Calculations on a neutral H interstitial in InAl7PAs7 [Cm] (32-atom cell, from the pure elements) with HSE (remark: doubtful: it includes the strain energy of another functional's geometry) yield a formation energy of 2.11 eV.
Calculations on the Cu1 Hf1 Sc2(110) surface [P4/mmm] (4.4 Å thick film) with HSE yield an E_vac − EF of 3.02 eV.
Calculations on a substitutional manganese impurity at the tungsten site (Mn_W) (next to 2 Mo, 4 Pt and 6 W) in ordered W1.5Mo1.5Pt [P4mm] (substitution level 1/12) with GGA-PBEsol yield an average DOS within approximately ±0.4 eV of the Fermi level of 0.813 states/eV per atom, a degree of spin polarisation around EF of -1.71 %, a total magnetization of the cell of 1.136 μB and a highest spin magnetic moment among all atomic sites of 1.297 μB.
With r²SCAN, we obtain for Ca2 Mg1 Se3 [Immm] a calculated maximum bandgap in the neighbourhood of the Fermi energy of 2.759 eV and a calculated highest occupied to lowest unoccupied eigenvalue gap of 2.759 eV.